DFT results

When the point defect Va_Al in α-alumina (charge state -3) is calculated with DFT-r2SCAN (remark: such values missed their lab check, which had only other elements), the Al 2p EB(defective) − EB(pristine) in the initial-state picture for an atom 0.0 Å from the defect centre is -1.04 eV, the Al 2p EB(defective) − EB(pristine) in the initial-state picture for an atom 3.5 Å from the defect centre is -1.06 eV and the average change in aluminum 2p binding energy from its perfect-crystal value for 2 atoms 4.4 Å from the defect center (initial-state approximation) is -1.69 eV.